Computed values

Crystal  System  Functional  Transition-state energy relative to the separately adsorbed products [eV]  Apparent activation energy relative to the gas-phase reactant [eV]
reaction Mo((CH3)3CN)2(N(CH3)2)2* → Mo((CH3)3CN)(N(CH3)2)2* + (CH3)3CN* on Mo(110) precovered with 9.1 O per nm²  surface cell area 1.75 nm²  RPBE//rev-vdW-DF2  3.19  2.17